DFT results

## bare Ta(110), ordered monolayer of the amine C10H6F17N (R-NH2 → RNH2*, R = 1H,1H,2H,2H-perfluorodecyl), 3.72 molecules per nm², 2 per cell
r²SCAN+rVV10 on rev-vdW-DF2 geometries results
remark: not checked against measurements
reaction energy per molecule (from the uncoated surface and the gas, negative if favourable): -1.97 eV
work function of the uncoated surface: 5.01 eV

## amorphous oxide with a metal composition of In:Ga:Zn = 4:1:1, O atom (bonded to 2 In and 2 Zn; 3.95 Å from the defect) at an O vacancy holding one H (charge -1; as H on metal; the missing O was bonded to 3 In; nearest metals In at 1.4 Å, In at 2.2 Å, In at 2.6 Å, In at 3.6 Å and Ga at 3.8 Å)
HSE06 on r²SCAN geometries results
remark: such values missed their lab check; a learned potential made the glass; metals trap two of the electrons, and in HSE06 such forms are almost never as stable as charge +1; includes a lasting rearrangement of the glass
quadrupole coupling C_Q of ¹⁷O: 3.95 MHz

## the gas-phase oxidative addition Ru(CH2CHCH2)2 + Si2H6 → Ru(CH2CHCH2)2(SiH3)2
PW6B95-D3(BJ)//ωB97X-D3(BJ) results
remark: the same calculation in ωB97M-V missed its lab check on activation energies
transition-state enthalpy at 298 K (relative to the separated reactants, singlet path, step 2 of 2): -125.9 kJ/mol

## aqueous conversion of [Mn(H2PO4)(OH)(H2O)4]⁺ (octahedral, quintet, ligand bound by 1 phosphoryl O, protonated at phosphoryl O ×2) to [Mn(HPO4)(H2O)4]⁺ (octahedral, quintet, ligand bound by 2 phosphoryl O, protonated at phosphoryl O), balanced by liquid water; ligand, in any protonation state: phosphate
LC-ωPBE-D3(BJ)/SMD//B3LYP-D4 with no outer waters results
remark: not checked against measurements
standard Gibbs energy change at 25 °C: 4.5 kJ/mol